DFT results

r2SCAN with half a core hole gives an O atom (neighbours Ga at 1.84 Å (which has 4 O), In at 2.17 Å (6 O), In at 2.22 Å (6 O)) in a-InGaZnO (In:Ga:Zn = 2:2:1) (undefected host, quenched structure no. 3, broadening width 1 eV, energies corrected to reproduce the experimental peak in ZnO) (remark: such values missed their lab check; a learned potential made the glass) an O K-edge absorption onset at a cross section of 0.25 Mb of 531.87 eV, an intensity-weighted mean energy of the O K-edge absorption (528–548 eV) of 538.31 eV, an O K-edge XANES peak energy (peak 1 of 3) of 534.1 eV, an absorption peak position E_peak at the O K edge (peak 2 of 3) of 536.5 eV and an energy of the 3rd of 3 absorption maxima at the oxygen K edge of 538.1 eV.
r2SCAN+rVV10 predicts that single magnesium adatom on suspended monolayer ZrS2 (1T polytype) without defects (adsorbed state, relaxed) (remark: the spin state depends on the k-mesh) has a Hirshfeld magnetic moment of Mg of 0.02 μB and a total magnetisation of 2 μB.
harmonic transition-state theory on r2SCAN+rVV10//rev-vdW-DF2 predicts that bromine-assisted activation HI* + Br* → HBr* + I* on Mo(110) precovered with 6.2 Br per nm² (surface cell area 1.12 nm²) (remark: the same calculation in rev-vdW-DF2 missed its lab check on clean surfaces' barriers; the layer rearranges into a higher form than its reference, and a lower one may exist; the path may rise further; only an estimate, as no saddle converged) has a base-10 logarithm of the per-site forward rate constant in s⁻¹ at 200 °C and unit coverages of 2.1, a base-10 logarithm of the per-site forward rate constant in s⁻¹ at 300 °C and unit coverages of 3.9, a base-10 logarithm of the per-site forward rate constant in s⁻¹ at 400 °C and unit coverages of 5.1 and a log10 of the reverse rate coefficient in s⁻¹ per surface site at 300 °C, for unit coverages of the reacting species of 4.0.
LDA on r2SCAN+rVV10 geometries gives a w-Al0.75Sc0.25N(0001) capacitor (Mo(110) electrodes, shorted, V = 0) (abrupt-interface single-domain slab with 8 cation planes, minority cations forming ordered zigzag chains, film lattice imposed in plane on bcc Mo) (remark: the same calculation in HSE06 missed its lab check; the electrode is strained by up to 6.3%) an electron barrier height for polarization directed away from the interface of 1.13 eV, an electron Schottky barrier height with polarization pointing toward the interface of 1.85 eV, a Φp (P pointing away from the interface) of 2.48 eV and a φBp at the interface where P points from the film into the electrode of 1.76 eV.
HSE06 gives a trivalent carbon defect bonded to three silicon atoms near the interface of SiO2 on the polar faces of 4H-SiC (depth 0.9 Å in the 4H-SiC, SiO2 on C-face (000-1), interface 2) (remark: one site in one model; this method failed its lab check) a Fermi level above the 4H-SiC VBM at which charge states 0 and -1 have equal formation energy of 1.86 eV.
r2SCAN predicts that polar orthorhombic (Pca21) Hf0.5Zr0.5O2 with Y on 12.5% of the cation sites, Ge on 6.25% of the cation sites and compensating vacancies on 3.12% of the O sites (stress-free, one quasi-random Hf13Zr13Y4Ge2O62 cell, single domain, axis 1 the long one and 3 along the polarization as counted from fluorite) (remark: not checked against measurements; functionals disagree widely) has a d33 of -2.0 pm/V and a d33,f (clamped film, along c) of -3.02 pm/V.
harmonic transition-state theory on optB88-vdW//rev-vdW-DF2 gives the elementary step Hf(NH)Br2* → Hf(NH)Br* + Br* at the Hf/N-terminated (100) surface of HfN (remark: the same calculation in rev-vdW-DF2 missed its lab check on barriers; the program warned about an electronic state) a log10(kf/s⁻¹) at 200 °C of 8.7, a log10(kf/s⁻¹) at 300 °C of 9.3, a log10(kf/s⁻¹) at 400 °C of 9.8 and a log10 of the reverse rate coefficient in s⁻¹ per surface site at 300 °C, for unit coverages of the reacting species of 8.3.
B3LYP-D4/C-PCM gives the first transition state in the aqueous cleavage of the Si-N bond of SiF-NH at a corner of the cage Si4(NH)6, whose other corners bear H (a cluster model of silicon nitride) by HF (3 further explicit waters, etchant at 1 mol/L, associative path; at this point: Si-F forms) a Si–N(leaving group) distance of 1.730 angstrom, an unsigned wavenumber of the imaginary mode of 137 cm-1, a forming Si–F bond distance of 2.400 angstrom and an angle between the forming bond and the leaving-group bond of 172 deg.
r2SCAN+rVV10 gives the reaction N-H* + Hf(MeCp)2Me2 → N-Hf(MeCp)2Me* + CH4 (Hf(MeCp)2Me2 = dimethylbis(methylcyclopentadienyl)hafnium) at a full inhibitor layer of acetylacetone (enol) (bound by Hacac + NH2* → C5H7O2* + NH3; 3.4 per nm²), less one molecule per cell, on amorphous Si3N4 with 4.3 NH2 and 4.3 NH per nm² (1.16 nm² cell) (remark: not checked against measurements; a spectator ligand has slipped on or left its metal; its edge-sharing tetrahedra may be unusually reactive; one patch of a glass that a learned potential made; the slab has a lower form) an adsorbed-product state energy with respect to the isolated reactants of 1.09 eV.
r2SCAN+rVV10 predicts that an unsupported 3-cation-layer (111) slab cleaved from ferroelectric o-ZrO2 (Pca21) (polar axis ∥ c, double-sided H2O adsorption at 4 per 46 Å² per face) (remark: not checked against measurements) has a bulk energy of the parent phase with respect to monoclinic P21/c bulk of 34.8 meV per cation.
PBE0-D3(BJ) on r2SCAN+rVV10 geometries gives the reaction Si-O + H2O → Si-OH + H-O of one molecule with one Si-O bond in vitreous Al2SiO5 (for one representative 1.61 Å Si–O bond, attacked Si coordinated by 4 O, leaving O by 2 Si, Si–O–Si angle 144°) (remark: not checked against measurements; a learned potential made the glass; other bonds change too; the search is unsure in glasses with a metal) a ΔE(free molecule + empty glass → pre-reaction complex) of -1.32 eV.
r2SCAN+rVV10 predicts that the reaction aniline → C6H6N* + H* (by C-H scission) on Co(0001) (clean surface) (0.84 nm² supercell) (remark: this method missed its lab check on barriers) has an energy barrier with respect to the adsorbed state of 1.16 eV and a ΔE‡ relative to the separated reactants of -0.93 eV.
PBEsol on HSE06 geometries gives the iron–zinc complex (Fe_i–Zn_Si) in c-silicon (charge 0, spin 2, about Cs symmetry, nucleus: Fe with 1 Zn at 2.41 Å and 9 Si at 2.48 to 2.91 Å, part of the defect and with the most spin) a net unpaired spin inside the atomic Voronoi polyhedron of 2.438 electrons.
PBEsol gives randomly distributed Cu vacancies in copper dialuminide in I4/mcm, no. 140 (36% of Cu sites, equivalent to 11.9 per 100 total lattice sites) (remark: a cell changed shape, which a film might not allow) a root mean square deviation (RMSD) of atomic positions from the lattice sites of 0.15 angstrom and a largest principal strain against the perfect crystal at equal volume (in any cell, uncertain by up to 2 points) of 5.6 %.
HSE06 on r2SCAN geometries predicts that a Zn atom (bonded to 4 O and 1 H; to 4 O without the defect; 2.05 Å from the defect) at interstitial H (charge -1; as H on metal; nearest metals Ga at 1.6 Å, Zn at 2.1 Å, Ga at 3.2 Å, Zn at 3.4 Å and In at 3.7 Å) in amorphous InGaZnO4 of low density (4.75 g/cm³) (remark: such values missed their lab check; a learned potential made the glass; usually not the lowest form at this charge) has a ⁶⁷Zn NMR quadrupolar coupling parameter C_Q of 35.7 MHz.
RPBE//rev-vdW-DF2 predicts that the surface reaction Ta(NH2)F5* → TaF5* + NH2* on the N termination of ε-phase TaN(10-11) (remark: this method puts whole depositions too far uphill; a bond is so stretched that an adsorbate may be little more than its pieces) has a ΔE_rxn (species adsorbed separately) of -1.60 eV.
r2SCAN with semicore states predicts that an O atom (bonded to 2 In and 2 Zn at 2.04 to 2.15 Å) in amorphous In-Ga-Zn oxide (In:Ga:Zn = 3:1:2) (defect-free, quenched sample 6) (remark: such values missed their lab check; a learned potential made the glass) has a ¹⁷O quadrupole coupling C_Q (eQV_zz/h) of 2.71 MHz.
PBE0-D3(BJ) gives gaseous RuF (remark: spin-orbit coupling is treated only roughly) an energy of the sextet relative to the quartet of 28.4 kJ/mol and an energy of the broken-symmetry doublet relative to the quartet of 59.4 kJ/mol.
HSE06 (partly with r2SCAN force constants) + T-matrix and Boltzmann transport gives substitutional scandium (Sc_C) in carbon in Fd-3m, no. 227 (defect charge +1, concentration 1e20 cm⁻³, carrier-phonon scattering not included) (remark: the same calculation in r2SCAN missed its lab check on dopants that give free carriers; rough, as its electronic state depends on the k-points) an average phonon-defect scattering rate at 4 THz of 93 ns⁻¹, an average phonon-defect scattering rate at 6 THz of 13 ns⁻¹, an average phonon-defect scattering rate at 8 THz of 180 ns⁻¹, an average phonon-defect scattering rate at 12 THz of 130 ns⁻¹, an average phonon-defect scattering rate at 16 THz of 170 ns⁻¹ and an average phonon-defect scattering rate at 24 THz of 150 ns⁻¹.
rev-vdW-DF2 gives AlCl3 adsorbed on the clean TaC(100) surface (undissociated, 0.78 molecules/nm²) (remark: the same calculation in r2SCAN+rVV10 missed its lab check; counts from the monomer, though the vapour can be largely dimers) an E_slab+ads − E_slab − E_ads,free of -2.65 eV.
transition-state theory on HSE06-D3(BJ)//r2SCAN+rVV10 (no better than guessing on published processes) gives the initial uptake of HfCl4 after the inhibitor acetic acid (100 Pa; a layer with a one-molecule gap in each cell wherever it stays) on amorphous Si3N4 with 4.3 NH2/nm² and 4.3 NH/nm² vs amorphous SiO2 with 4.1 OH/nm² (precursor pressure of 10 Pa) (remark: r2SCAN+rVV10 missed its lab check on sticking probabilities; first steps on ideal surfaces, not a film's selectivity; one patch of a glass that a learned potential made; the slab has a lower form; this approach missed its lab check on selectivity; uptake on Si3N4 may be too high; uptake on SiO2 may be too low) a difference in log10 uptake rate between Si3N4 and SiO2 (150 °C, first minus second) of 0.1 and a difference in log10 uptake rate between Si3N4 and SiO2 (250 °C, first minus second) of 0.4.
ωB97M-V/SMD//B3LYP-D4 predicts that the aqueous oxidation of the Si-C bond of SiF3-CH3 (a cluster model of a low-k organosilicate) by peracetic acid (microsolvated by 3 additional H2O, c(etchant) = 1 mol/L, oxidation in multiple steps) (remark: this method missed its lab check; probably too high, as this functional overestimates saddles with a long O-O bond) has a Gibbs energy of the second transition state relative to the separated reactants (C-O forms, Si-C breaks and O-O breaks, 25 °C) of 138.8 kJ/mol.
LAK on r2SCAN geometries predicts that an In atom (bonded to 5 O and 1 H; to 5 O without the defect; 2.22 Å from the defect) at an O vacancy holding one H (charge +1; as H on metal; the missing O was bonded to 1 In, 1 Ga and 2 Zn; nearest metals Zn at 1.9 Å, Ga at 1.9 Å, In at 2.2 Å, Zn at 2.4 Å and In at 3.4 Å) in a-InGaZnO (In:Ga:Zn = 1:1:2) (remark: such values missed their lab check, which had only other elements; a learned potential made the glass) has a ¹¹⁵In quadrupole coupling C_Q (eQV_zz/h) of 297 MHz.
ωB97M-V/SMD//B3LYP-D4 predicts that the aqueous cleavage of the Si-N bond of Si(NH2)2F-NHSiH3 (a cluster model of silicon nitride) by acid hydrolysis with H3O⁺ (1 further explicit water, etchant at 1 mol/L, associative path) (remark: this method missed its lab check; probably overstates the barrier, as another protonated group would leave first; with so few waters the separated reactants lie too high, so the etchant seems too reactive; ωB97M-V's Si-N barriers are far below those from measured etch rates) has a largest free energy barrier at 25 °C measured from the reactants or any preceding minimum of 74.7 kJ/mol and a log10 of the Eyring rate constant per bond (s⁻¹) at 25 °C and 1 M etchant of -0.3.
RPBE predicts that tungsten in Im-3m, no. 229 (shear plane (112), shear direction [-1-11], constant isotropic confining pressure 4 GPa, all other stresses relaxed, stress and strain zeroed after pressurization) has a τ_true(γ = 1.4%) of 2.18 GPa, a τ_true(γ = 3.5%) of 5.35 GPa, a τ_true(γ = 7%) of 10.1 GPa, a τ_true(γ = 10.5%) of 13.9 GPa, a τ_true(γ = 14%) of 16.5 GPa and a τ_true(γ = 17.5%) of 17.4 GPa.
r2SCAN+rVV10 gives one Ni atom on free-standing monolayer 1H-MoS2 with two S vacancies, one in each face and as close as they can be (at the transition state for passing through) (remark: the top is a crossing of two electronic states) an out-of-plane distance from the centre plane of the sheet of 0.56 angstrom, a Ni Bader charge of -0.49 e, a shortest Ni–Mo interatomic distance of 2.18 angstrom and a ΔE_def(sheet) of 2.59 eV.
LDA gives antipolar orthorhombic (Pbca) Hf0.5Zr0.5O2 with Ge on 6.25% of the cation sites (clamped to the polar phase's (111) plane at 0% biaxial strain, in its own lowest orientation, one quasi-random Hf15Zr15Ge2O64 cell) (remark: not checked against measurements) a ΔE vs. polar Pca21 film of 5.7 meV per formula unit.
transition-state theory on r2SCAN+rVV10 gives the reaction Sn (second layer) + Ge (top layer) → Sn (top layer) + Ge (second layer) (direct exchange between the top two layers; the two bonded atoms swap places directly, with no adatom or vacancy to help) on unpassivated, adsorbate-free Ge(001) surface, 2×1 (2.56 nm² surface cell) (remark: not checked against measurements; a bare dimer is flat rather than buckled in some state; a structure isn't fully relaxed; its electronic state is in doubt) a decadic logarithm of the kinetic constant for passing over the barrier, k in s⁻¹, at 300 °C of 1.4, a decadic logarithm of the kinetic constant for passing over the barrier, k in s⁻¹, at 400 °C of 3.2 and a decadic logarithm of the kinetic constant for passing over the barrier, k in s⁻¹, at 500 °C of 4.5.
scalar-relativistic Hartree-Fock gives an isolated pair of neutral F and Mo atoms (lowest electronic state found, relative to the separate atoms) (remark: not checked against measurements) an interaction energy ΔE_int at 0.2 Å of 7230.4 eV, an interaction energy ΔE_int at 0.25 Å of 4520.3 eV, an interaction energy ΔE_int at 0.3 Å of 2947.7 eV, an interaction energy ΔE_int at 0.35 Å of 2004.3 eV, an interaction energy ΔE_int at 0.4 Å of 1417.7 eV and an interaction energy ΔE_int at 0.45 Å of 1036.1 eV.
r2SCAN-D4//ωB97X-D3(BJ) gives In–S bond cleavage on electron attachment to gas-phase InS giving S⁻ and neutral In (remark: not checked against measurements) a thermodynamic threshold energy at 0 K of 1.09 eV.
PBEsol predicts that Ta on Co's site in B20 CoSi in P213 (remark: not checked against measurements) has a ΔE^f (hydrostatic, ΔV/V0 = -1.5%) of 302 meV, a ΔE^f (hydrostatic, ΔV/V0 = +1.5%) of -291 meV, a formation energy relative to the unstrained crystal at -2% biaxial strain in the (001) plane of 490 meV, a formation energy relative to the unstrained crystal at +2% biaxial strain in the (001) plane of -468 meV, a ΔEf at -1% strain under uniaxial stress along [100] of 86 meV and a ΔEf at +1% strain under uniaxial stress along [100] of -86 meV.
a mean-field microkinetic model on r2SCAN+rVV10//rev-vdW-DF2 (worse than guessing on published processes) predicts that thermal (plasma-free) ALD of Rh on Rh(111), Rh(CH2CHCH2)3 + O3 chemistry (doses: 10 Pa for 2 s then 100 Pa for 10 s, with 5 s purges) (remark: this model missed its lab check; depends on steps whose barriers are unknown; the model has no sink for the precursor's carbon, so any that stays limits growth; the slab's lower magnetic state isn't used) has a minimum temperature of the ALD window, scanned from 50 to 400 °C of 200 °C.